Calculated properties

Calculations on orthorhombic beryllium silicon nitride (atoms: as cut) with DD-RSH-CAM yield a computed band gap energy E_g from DD-RSH-CAM of 7.50 eV.

With DFT (r2SCAN), we obtain for the Li3CuMg8In4S16(010) surface in No. 8 a γ_surf of 0.59 J/m^2.